Simulation summary

orthorhombic Au3TaSe2S2 (No. 35)
functional: HSE06
incompressibility: 33 GPa

triclinic Tl4SSe (No. 2)
functional: PET-MAD-S 1.6 (machine-learned potential)
incompressibility: 18 GPa

triclinic Ag3Au2In (No. 1)
functional: SevenNet-l3i5 (machine-learned potential)
incompressibility: 95 GPa

gamma-Ni2SiO4
functional: rigid-ion Morse (force field)
incompressibility: 201 GPa
experiment: bulk modulus 214 GPa (spinel, powder, static compression XRD)